Computed values

We ran r2SCAN (VASP) on interstitial Na at the I3 (T2) stacking fault on (0001) in hexagonal Si (P6₃/mmc) (charge state +1) (remark: not checked against measurements) and found that its ΔE_seg (most stable site in or adjacent to the fault, < 0 if bound) is 0.010 eV.

When a Zn atom (bonded to 4 O; 3.60 Å from the defect) at an O vacancy (charge 0; the missing O was bonded to 3 Ga; nearest metals Ga at 1.5 Å, Ga at 1.9 Å, Ga at 2.5 Å, Ga at 3.1 Å and Ga at 3.5 Å) in amorphous oxide of Ga and Zn in the atomic ratio 5:1 is calculated with DFT (r2SCAN) (remark: such values missed their lab check; a learned potential made the glass), the C_Q (e²qQ/h) of ⁶⁷Zn is 37.9 MHz and the quadrupolar asymmetry parameter η_Q is 0.78.

We ran transition-state theory on rev-vdW-DF2//r2SCAN+rVV10 on MoO2Cl2 adsorbed on a full inhibitor layer of butanethiol (bound by BuSH → C4H9S* + ½ H2; 5.7 per nm²) on clean ruthenium (0001) surface (1.57 nm² supercell) (remark: not checked against measurements; it binds more strongly between the inhibitors; rates may be too high at low temperature; with estimated vibrations) and found that its log10(k_des/s⁻¹) for molecular desorption at 250 °C is 12.3.

When the point defect Ag_Ga in CuAu-I GaAlAs₂ (chemically ordered alloy) is calculated with hybrid DFT (HSE06), the zero-phonon energy for electron capture at a centre of charge -1 is 1.04 eV, the relaxation energy for electron capture in charge state -1 is 0.13 eV, the ⟨ħω⟩ (e⁻ capture, initial q = -1) is 32 meV, the lower-bound Huang-Rhys factor for capture of an electron by the defect with charge -1 is 4.1, the classical barrier height E_b for radiationless electron capture at defect charge -1 is 1.57 eV and the luminescence band maximum for radiative capture of an electron by the defect with charge -1 is 0.91 eV.

When an ordered monolayer of the carboxylic acid C12H24O2 (R-COOH → RCOO* + ½ H2, R = undecyl) on bare Cu(111) substrate (molecular coverage 5.21 nm⁻², 2 per periodic cell) is calculated with rev-vdW-DF2 (remark: this kind of calculation missed its lab check; such changes were mostly too negative), the ΔΦ is -1.02 eV.

We ran PBE0-D3(BJ)//ωB97X-D3(BJ) on F⁻ formation from gaseous SnH₂F₂ by electron-induced ion-pair dissociation, leaving SnH₂F⁺ (remark: not checked against measurements) and found that its thermochemical reaction threshold ΔE(0 K) is 9.76 eV.

We ran rev-vdW-DF2 on H absorbed interstitially just under the (100) surface of Rh (1.7 H atoms/nm², lowest-energy site within 2.15 Å below the surface) (remark: this method missed its lab check on pure metals) and found that its hydrogen absorption energy E_abs referenced to gas-phase 1/2 H₂ (negative values are exothermic) is 0.37 eV and its energy with respect to surface-adsorbed H is 0.90 eV.

We ran r2SCAN+rVV10 on a substrate-free HfO₂ film 2 cation layers thick, cut parallel to the (110) plane of the tetragonal P42/nmc crystal (bare slab constrained to its own symmetry, lateral cell dimensions optimized, areas based on the original cut, indices in the 3.6 × 3.6 × 5.2 Å basis) (remark: not checked against measurements; the film left that phase as it relaxed, and what it became depends on the search; the k-mesh can miss a band edge) and found that its E_vac − E_VBM averaged over both surfaces is 6.02 eV, its electron affinity E_vac − E_C (avg. of both sides) is 3.53 eV and its computed E_gap (counting any surface states) is 2.49 eV.

We ran hybrid DFT (HSE06) on the polar Pca2₁ phase of Hf₀.₅Zr₀.₅O₂ with 12.5 cat.% Lu and 12.5 cat.% Ta (σ = 0, single SQS configuration, Hf₁₂Zr₁₂Lu₄Ta₄O₆₄) (remark: not checked against measurements) and found that its cell parameter a is 5.262 Å, its b is 5.051 Å and its unit-cell dimension along the c axis is 5.082 Å.

When the gas-phase dissociative ionization e⁻ + ZnMe(NHMe) → ZnMe + NHMe⁺ (rearranged) + 2 e⁻ is calculated with CCSD(T)//ωB97X-D3(BJ) (remark: not checked against measurements), the thermochemical reaction threshold ΔE(0 K) is 9.38 eV.

When the bcc W(110) / Rh2Si-terminated MnP-type RhSi(101) junction (bottom-up sequence, lattice matching 11:3 (surface cells), largest strain 2.2%, in-plane rotation of close-packed rows 4° per successive crystal) is calculated with DFT (PBEsol) (remark: the same calculation in r2SCAN missed its lab check; an idealized interface), the W_ad of the W/RhSi interface with W below is 4.20 J/m2.

We ran transition-state theory on ωB97M-V//r2SCAN+rVV10 on tricarbonyl(trimethylenemethane)ruthenium adsorbed on a full inhibitor layer of butylphosphonic acid (bound by BuPO3H2 + OH* → PC4H10O3* + H2O; 0.7 per nm²) on methylated a-SiO₂ slab modeling SiOCH, bearing 2.8 Si-CH₃ groups and 1.4 OH groups per nm² (cell footprint 1.45 nm², gas pressure set to 10 Pa) (remark: not checked against measurements; one patch of a glass that a learned potential made; the slab may have a lower form; with estimated vibrations) and found that its common logarithm of the fraction of sites occupied by the intact molecule at equilibrium at 250 °C, disregarding reactions is -8.2.

We ran transition-state theory on rev-vdW-DF2//r2SCAN+rVV10 on the etch step *WO2Cl + *Cl → WO2Cl2(g) (the W is an adatom, and takes Cl from the terrace) on W(110) with 3.5 Cl per nm² on its terrace (1.13 nm² cell) (remark: not checked against measurements; the products lie above the transition state) and found that its lg(k/s⁻¹) for passage over the barrier at 25 °C is 5.3, its lg(k/s⁻¹) for passage over the barrier at 250 °C is 8.4 and its lg(k/s⁻¹) for passage over the barrier at 600 °C is 10.1.

When an O atom (neighbours Zn at 1.90 Å (which has 4 O), Zn at 1.96 Å (4 O), In at 2.10 Å (5 O), Zn at 2.13 Å (4 O); 2.4 Å from the defect) at interstitial H (charge 0; as H on metal; nearest metals Zn at 1.7 Å, In at 2.2 Å, Zn at 2.4 Å, Zn at 2.6 Å and Zn at 3.2 Å) in amorphous InGaZnO_x (In/Ga/Zn molar ratio 1/1/2) is calculated with DFT (r2SCAN) (remark: a learned potential made the glass; the structure isn't a minimum in HSE06; this form is never the stable one in HSE06), the spin-up minus spin-down s-electron count in the atomic PAW sphere is 0.006 electrons and the p-electron spin moment of the atom within its PAW sphere is 0.104 electrons.

We ran r2SCAN+rVV10 on octafluorocyclobutane adsorbed on a free monolayer of WSe2 (coverage 0.66 per nm², intact) (remark: not checked against measurements) and found that its binding energy to the surface (negative if bound) is -0.34 eV.

When loss of one H atom from adsorbed SiHOCH₃ to the surface, forming SiOCH₃* and H*, on Si-terminated NbSi₂(101̄2) is calculated with harmonic transition-state theory on optB88-vdW//rev-vdW-DF2 (remark: the same calculation in rev-vdW-DF2 missed its lab check on barriers), the log10 of the reverse reaction rate per site in s⁻¹ at unit coverages and 300 °C is 9.4.

We ran TASK on r2SCAN geometries on InAs (F-43m) with Be on 3.12% of the In sites (5.6×10²⁰ cm⁻³) (periodic array of neutral dopants, at the undoped r2SCAN+rVV10 lattice, no spin-orbit coupling) (remark: the same calculation in HSE06 missed its lab check) and found that its increase in the optical absorption threshold energy is 0.391 eV, its free-hole optical mass m_opt is 0.473 m₀ and its plasma energy E_p without background dielectric screening is 1.27 eV.

When randomly distributed N interstitials in tetragonal WSi₂ (I4/mmm) (3.2 defects per 100 lattice sites) is calculated with DFT (PBEsol), the root mean square deviation (RMSD) of atomic positions from the lattice sites is 0.09 Å, the largest principal strain against the perfect crystal at equal volume (in any cell, uncertain by up to 2 points) is 0.9 %, the mean number of silicon neighbours around an interstitial is 2.2 and the mean number of tungsten neighbours around an interstitial is 2.

We ran HSE06-D3(BJ) on r2SCAN+rVV10 geometries on an antiparallel bilayer of MoSe2 on WSe2 midway between AbA BaB and AbA CbC stacking (stacking sequence read from the bottom up, capital letters denote anions, lattice-matched by strain) (remark: not checked against measurements; sensitive to the layer spacing, which this method didn't relax) and found that its ΔE relative to AbA BaB stacking is 40.83 meV per unit cell.

When an O vacancy near the interface of amorphous HfO2 on amorphous In2O3 (2.0 Å into the amorphous HfO2 from interface 1, total charge 0, reaction: the O vacancy + H2 → 2 H on its cations) is calculated with DFT (r2SCAN) (remark: one path at one site in one model; the H2 is bound to the site; a lower spin state wasn't relaxed; not checked against measurements), the E_a,rev is 1.12 eV.

When Al+Ta co-substituted HfO₂ with the tetragonal P42/nmc structure (cation-site fractions: 6.25% Al, 6.25% Ta) (σ = 0, single SQS configuration, Hf₂₈Al₂Ta₂O₆₄) is calculated with r2SCAN+rVV10 (remark: the tetragonal cell is distorted, and is tetragonal only on average), the average dynamical charge of Al, Born (transverse) is 3.24 e, the average dynamical charge of Hf, Born (transverse) is 5.15 e, the average dynamical charge of Ta, Born (transverse) is 6.08 e and the average dynamical charge of O, Born (transverse) is -2.54 e.

We ran ωB97M-V/SMD//B3LYP-D4 on the first transition state in the aqueous cleavage of the Si-Ge bond of SiF3-GeH3 (a cluster model of SiGe) by water (3 further explicit waters, in pure water, associative path; at this point: Si-O forms and H transfer) and found that its Wiberg bond order between the central Si and the leaving Ge is 0.90, its intrinsic atomic orbital (IAO) charge on the Si center is 1.70 e, its IAO partial charge of the leaving germanium atom is 0.15 e and its WBI of the forming Si–O bond is 0.23.

When an H atom (of a hydroxyl; nearest O at 0.964 and 2.44 Å; its O has Ga at 2.12 Å (which has 5 O), In at 2.23 Å (6 O), In at 2.27 Å (5 O)) at interstitial H (charge +1; as a hydroxyl; nearest metals In at 2.6 Å, Ga at 2.6 Å, In at 3.0 Å, Ga at 3.0 Å and Zn at 3.5 Å) in amorphous InGaZnO4 of low density (5.53 g/cm³) is calculated with DFT (r2SCAN) (remark: such values missed their lab check, which had only other elements; a learned potential made the glass; includes a lasting rearrangement of the glass), the ²H quadrupole coupling C_Q (eQV_zz/h) is 0.308 MHz and the quadrupolar asymmetry parameter η_Q is 0.03.

We ran scalar-relativistic Hartree-Fock on an isolated pair of neutral Tc and Ta atoms (lowest electronic state found, head-on collision, by centre-of-mass energy) (remark: not checked against measurements; lacks spin-orbit coupling, which matters here) and found that its distance of closest approach at 3 eV is 1.837 Å, its distance of closest approach at 10 eV is 1.595 Å, its distance of closest approach at 30 eV is 1.383 Å and its distance of closest approach at 100 eV is 1.151 Å.

We ran ωB97X-D3(BJ) on gaseous RhH2(NH2)(CO)3 and found that its μ_tot is 1.87 D.

When the reaction Si-O + H2 → Si-H + H-O of one molecule with one Si-O bond in amorphous organosilicate dielectric (SiCOH) averaging 0.67 methyl groups per silicon atom (simulated as Si₂₇C₁₈O₄₅H₅₄) (lowest obtained in a survey of bonds of the same type) is calculated with r2SCAN on r2SCAN+rVV10 geometries (remark: the same calculation in r2SCAN+rVV10 missed its lab check on reaction energies; the glass is a bond-switching model), the energy of reaction from the separated gas molecule and glass, negative when energetically favored is 0.93 eV.

We ran LC-ωPBE-D3(BJ)/SMD//B3LYP-D4 with no outer waters on the aqueous conversion of [TiO(NO3)(OH)(H2O)3] (distorted octahedral, singlet, ligand bound by 1 O) to [Ti(NO3)(OH)3(H2O)2] (octahedral, singlet, ligand bound by 1 O) (balanced by liquid water; ligand, in any protonation state: nitrate) (remark: not checked against measurements) and found that its standard Gibbs energy change at 25 °C is -3.9 kJ mol⁻¹.

When dissociative ionization of gaseous OsOCl₃ into OsOCl₂ + Cl⁺ + 2 e⁻ by electron impact is calculated with PBE0-D3(BJ)//ωB97X-D3(BJ) (remark: not checked against measurements), the thermochemical reaction threshold ΔE(0 K) is 15.65 eV.

When the reaction Si2H6(g) → Si2H5* + H* (dissociative adsorption; Si2H5 goes to the Ge atom and H to the Si atom) at the two atoms of one dimer (bare Si and bare Ge) on clean Si₀.₇₅Ge₀.₂₅(001)-(2×1) surface, pseudomorphically strained to Si (−1.0% strain) (2.36 nm² surface cell) is calculated with r2SCAN+rVV10 (remark: not checked against measurements; one random arrangement of the alloy), the ΔE_ads before reaction (negative if bound) is -0.64 eV and the energy of reaction, from isolated reactants to product is -2.17 eV.

When the gas-phase reaction B(NMe2)(OiPr)2 → B(NMe2)(OiPr) + OiPr is calculated with PBE0-D3(BJ) (remark: not checked against measurements), the BDE_298 is 511.0 kJ mol⁻¹ and the reaction entropy at 298 K and 1 bar is 213 J/(mol K).

We ran B2GP-PLYP-D3(BJ)//ωB97X-D3(BJ) on cleavage of the MoF₃–H bond in gas-phase MoHF₃ (remark: not checked against measurements) and found that its bond dissociation energy at 0 K is 2.38 eV.

When an isolated Ne⁰–Te⁰ atom pair (pair energy minus the sum of the isolated-atom energies, lowest state found) is calculated with scalar-relativistic CCSD(T) (remark: not checked against measurements), the pair potential V(r) at r = 1.8 Å is 3.547 eV, the pair potential V(r) at r = 2 Å is 2.169 eV, the pair potential V(r) at r = 2.2 Å is 1.306 eV, the pair potential V(r) at r = 2.4 Å is 0.683 eV, the pair potential V(r) at r = 2.6 Å is 0.348 eV and the pair potential V(r) at r = 2.8 Å is 0.172 eV.